{"compound": "uncovered (111) face of copper", "system": "Zn atom (in CH3Zn; bonded to C, and to 3 Cu of the surface) of reacted ZnMe2 (split into CH3Zn (on Cu) and CH3 (on Cu)), adsorbed at a surface density of 1.14 × 10¹⁴ per cm²", "method": "RPBE ΔSCF on r2SCAN+rVV10 geometries", "remark": "its lab check passed, but had no case like this; its calibration, in a metal, may not carry over; other products may be lower", "zinc 2p3/2 electron binding energy below the Fermi level after calibration against a single experimental peak [eV]": 1021.29}
{"compound": "the aqueous reaction H2O2 + GeH(OH)2(GeH3) → H2O + GeH(OH)2(OGeH3)", "system": "undissociated molecules at 1 mol/L in pure water, no explicit solvent", "method": "PBE0-D3(BJ)/SMD//B3LYP-D4", "remark": "checked against only a few measurements", "ΔG at 25 °C [kJ/mol]": -357.1}
{"compound": "Pt", "space_group": "Fm-3m", "system": "free-standing 1.36 nm thick (111) film, 6 atomic layers", "method": "GGA-PBEsol", "Fermi-level DOS per atom [states/(eV atom)]": 1.96}
{"compound": "an isolated pair of neutral Xe and Hf atoms", "system": "lowest electronic state found, relative to the separate atoms", "method": "scalar-relativistic PBE0", "remark": "not checked against measurements", "pair potential V(r) at r = 0.9 Å [eV]": 474.6, "pair potential V(r) at r = 1 Å [eV]": 307.9, "pair potential V(r) at r = 1.1 Å [eV]": 204.5}
{"compound": "layered hexagonal (held flat) Al0.83Sc0.17N with Gd on 16.7% of the cation sites", "system": "stress-free, one quasi-random Al32Sc8Gd8N48 cell", "method": "r2SCAN+rVV10", "ECN(N)": 4.0, "average bond length l_av of N [Å]": 2.014}
{"compound": "uncovered MgO (100) crystal face", "system": "etch step *OH + *OH → *O + H2O(g) (H2O forming from OH and a neighbouring OH; once the site has reacted with 2 HBr), 1.41 nm² surface cell", "method": "HSE06-D3(BJ)//r2SCAN+rVV10", "remark": "not checked against measurements", "E_des of the gaseous product [eV]": 1.17}
{"compound": "silicon carbide", "space_group": "P6_3mc, hexagonal", "system": "4H, uniaxial tensile stress along [10-10]", "method": "r²SCAN", "lateral strain normal to both the tensile axis and [-12-10] at 15% elongation [%]": -1.1, "lateral strain normal to both the tensile axis and [-12-10] at 17.5% elongation [%]": -1.1, "lateral strain normal to both the tensile axis and [-12-10] at 18.8% elongation [%]": -1.1, "lateral strain normal to both the tensile axis and [-12-10] at 20% elongation [%]": -1.0}
{"compound": "otherwise clean Si0.75Ge0.25(001)-2×1 with its in-plane lattice constant fixed to that of Si (strain −1.0%)", "system": "reaction Cl* + H* → HCl(g) (recombinative desorption) at the two atoms of one dimer (Si-Cl and Ge-H), 2.36 nm² surface cell", "method": "rev-vdW-DF2//r2SCAN+rVV10", "remark": "not checked against measurements; one random arrangement of the alloy", "energy of reaction to the separated products [eV]": 2.11, "ΔE_r to the adsorbed product state, prior to desorption [eV]": 1.83, "energy required to desorb the gaseous product [eV]": 0.28}
{"compound": "the reaction SiHI2* → SiHI* + I* on Mo/Si-terminated tetragonal MoSi2(110)", "method": "r2SCAN+rVV10//rev-vdW-DF2", "remark": "not checked against measurements", "ΔE_rxn (species adsorbed separately) [eV]": 0.12}
{"compound": "amorphous In-Ga oxide (In:Ga = 1:1)", "system": "In atom (with a share of the trapped electrons; neighbours O at 2.08, 2.14, 2.19 and 2.21 Å; nearest metal In at 2.93 Å; 2.53 Å from the defect) at interstitial H (charge -1; as a hydroxyl; nearest metals Ga at 2.3 Å, In at 2.5 Å, In at 2.7 Å, In at 2.7 Å and In at 2.9 Å)", "method": "r²SCAN", "remark": "not checked against measurements; a learned potential made the glass; metals trap two of the electrons, and in HSE06 such forms are almost never as stable as charge +1; without the cell's charged background, about 0.2 eV higher per unit of positive charge; with the core hole its sign may differ", "ΔE_B(In 1s, initial state) with respect to the pristine-film In average [eV]": 0.13, "initial-state ΔBE(In 1s) vs. the same atom without the defect [eV]": -0.09}
{"compound": "otherwise bare GaAs(110)", "system": "reaction H* + H* → H2(g) (recombinative desorption) at two top atoms that surface each other across a trough (Ga-H and As-H), 1.35 nm² surface cell", "method": "RPBE//r2SCAN+rVV10", "remark": "not checked against measurements", "energy of reaction to the separated products [eV]": -0.50, "ΔE_r to the adsorbed product state, prior to desorption [eV]": -0.44, "energy required to desorb the gaseous product [eV]": -0.06}
{"compound": "C at the 70° (10 -6 -4 1)/(8 -6 -2 -9) asymmetric GB in hcp Ru", "system": "most stable arrangement found, 3.97 solute atoms per nm²", "method": "RPBE", "remark": "not checked against measurements; the solute changed the boundary's structure", "segregation energy from its most stable site in bulk Ru, mean per solute atom (negative if bound) [eV]": -1.35}
{"compound": "NH3 on the GaN(0001) surface with 3/4 ML OH and 1/4 ML H2O on the top Ga atoms", "system": "non-dissociative adsorption, θ = 0.95 nm⁻²", "method": "r2SCAN+rVV10", "remark": "the slab has an unscreened polarization field; the surface is metastable, as it has a lower form; at best metastable, as a reacted form is lower in r2SCAN+rVV10", "distortion energy of the surface on adsorption [eV]": 0.21, "adsorbate distortion energy [eV]": 0.01, "interaction term of the adsorption energy, with adsorbate and surface in their deformed geometries [eV]": -0.82, "non-local van der Waals contribution to the adsorption energy [eV]": -0.12, "change in vibrational zero-point energy (ZPE) due to adsorption [eV]": 0.10, "highest harmonic ν̃ of the adsorbate [1/cm]": 3593}
{"compound": "free pair of neutral calcium and barium atoms", "system": "zero of energy at infinitely separated atoms, lowest electronic state obtained", "method": "scalar-relativistic ωB97M-V", "remark": "not checked against measurements; the basis may hold a barely bound electron too tightly", "pair potential V(r) at r = 0.6 Å [eV]": 1056.1}
{"compound": "wurtzite ZnO with Na on 16.7% of the cation sites and Al on 16.7% of the cation sites", "system": "stress-free, one quasi-random Zn32Na8Al8O48 cell, single domain", "method": "HSE", "remark": "the same calculation in r2SCAN+rVV10 missed its lab check", "piezoelectric coefficient d33 [pm/V]": 10.9, "piezoelectric coefficient d31 [pm/V]": -5.0, "piezoelectric coefficient d15 [pm/V]": -9.0, "d33,f with in-plane substrate clamping, along c [pm/V]": 5.88}
{"compound": "amorphous InGaZnO4", "system": "O atom (bonded to 2 In, 1 Ga and 1 Zn; 3.27 Å from the defect) at an O vacancy (charge 0; the missing O was bonded to 2 In and 1 Zn; nearest metals In at 1.8 Å, In at 1.8 Å, Zn at 2.9 Å, Zn at 3.4 Å and Ga at 3.6 Å)", "method": "LAK on r2SCAN geometries", "remark": "such values missed their lab check; a learned potential made the glass", "C_Q(¹⁷O) [MHz]": -3.31}